Simulation summary

HSE06-D3(BJ)//r2SCAN+rVV10 predicts that the reaction SiHCl3(g) → SiCl3* + H* (dissociative adsorption) at neighbouring atoms of two dimers in one row (bare Si and bare Si) on otherwise H-covered Si(001)-2×1 (2.36 nm² cell) (remark: r2SCAN+rVV10 missed its lab check on barriers) has an activation barrier (from the adsorbed state) of 0.10 eV, a transition-state energy (relative to the separated reactants) of -0.44 eV, a reverse barrier of 2.43 eV and an overall barrier (largest rise from any state to a later one) of 0.10 eV. r2SCAN+rVV10 gives the reaction N-H* + Si2Cl6 → N-Si(SiCl3)Cl2* + HCl (first ligand exchange; SiCl3 = trichlorosilyl) on α-cristobalite SiO2(101) with 4.9 NH2/nm² (cell cross-section 1.63 nm² parallel to the surface) (remark: this method missed its lab check on barriers; a higher saddle may lie on the way; the surface is metastable, as it has a lower form) an activation barrier (from the adsorbed state) of 0.38 eV, a transition-state energy (relative to the separated reactants) of -0.54 eV, a reverse barrier (from the adsorbed products) of 0.25 eV and an overall barrier (largest rise from any state to a later one, desorption included) of 0.69 eV. HSE06-D3(BJ)//r2SCAN+rVV10 predicts that the reaction N-H* + Ru(PhEt)(Et-chd) → N-Ru(Et-chd)(PhEt·H)* (Ru(PhEt)(Et-chd) = (1-ethyl-1,4-cyclohexadiene)(ethylbenzene)ruthenium) at a full inhibitor layer of acetic acid (bound by AcOH + NH2* → C2H3O2* + NH3; 4.3 per nm²), less one molecule per cell, on a-Si3N4 surface bearing 4.3 NH2 groups and 4.3 NH groups per nm² (cell footprint 1.16 nm²) (remark: not checked against measurements; a spectator ligand has slipped on or left its metal; an unconfirmed saddle; crowded by its periodic images; its edge-sharing tetrahedra may be unusually reactive; one patch of a glass that a learned potential made; the slab has a lower form) has an activation barrier (from the adsorbed state) of 2.83 eV. r2SCAN+rVV10 predicts that the reaction PH3(g) → PH2* + H* (dissociative adsorption) at two bonded surface atoms (bare Ge and bare Ge) on otherwise H-covered Si(110) (1.25 nm² cell) (remark: this method missed its lab check on barriers) has an activation barrier (from the adsorbed state) of 0.75 eV, a transition-state energy (relative to the separated reactants) of -0.14 eV and a reverse barrier of 1.59 eV.